Task: estimate the rev-vdW-DF2 result for the dissociation of adsorbed CH2CH into adsorbed C2H2 and H on Mo(321) (remark: not checked against measurements).
Answer: reaction energy (each species adsorbed separately) -0.92 eV

Task: estimate the rev-vdW-DF2//r2SCAN+rVV10 result for the reaction [C3H9OSi]* + Hf(NMe2)4 → NMe2* + [C3H9OSi]Hf(NMe2)3* (Hf(NMe2)4 = tetrakis(dimethylamido)hafnium) at a full inhibitor layer of methoxytrimethylsilane (bound by SiMe3(OMe) → SiC4H11O* + ½ H2; 2.5 per nm²), less one molecule per cell, on bare Ru(0001) surface (1.57 nm² surface unit cell) (remark: not checked against measurements).
Answer: reaction energy (from the separated reactants to the adsorbed products) -0.50 eV

Q: What does rev-vdW-DF2 give for the surface reaction cyclo[CH2CH2CH2CH2CH](ads) → cyclo[CH2CH2CH2CHCH](ads) + H(ads) on Rh(211) (remark: not checked against measurements)?
A: The reaction energy (each species adsorbed separately) is -0.53 eV.

Task: estimate the HSE06-D3(BJ)//r2SCAN+rVV10 result for the reaction O-H* + Mo(PhEt)2 → O-Mo(PhEt)(PhEt·H)* (Mo(PhEt)2 = bis(ethylbenzene)molybdenum) at a full inhibitor layer of trimethoxy(propyl)silane (bound by Si(nPr)(OMe)3 + H* → SiC5H13O2* + CH4O; 2.8 per nm²), less one molecule per cell, on amorphous SiO2 with 4.1 OH per 100 Å² of surface (1.45 nm² surface unit cell) (remark: not checked against measurements; a spectator ligand has slipped on or left its metal; one patch of a glass that a learned potential made; the slab has a lower form).
Answer: reaction energy (from the separated reactants to the adsorbed products) 0.47 eV

Task: estimate the RPBE//rev-vdW-DF2 result for *BN(C(CH3)(NCH3))(CH3) dissociation to *Me-amd + *B on Ir(111) (Me-amd: N,N'-dimethylacetamidinate) (remark: not checked against measurements).
Answer: reaction energy (each species adsorbed separately) 1.11 eV